Computed values

compound  symmetry  case  functional  remark  result
TaNbCN  P3m1  (11-20) surface, 6.0 Å film  GGA-PBE  -  calculated band-gap energy 0.00 eV
r-BN  R3m  2D form, 2-layer stack  vdW-DF2  doubtful  ionization potential 6.00 eV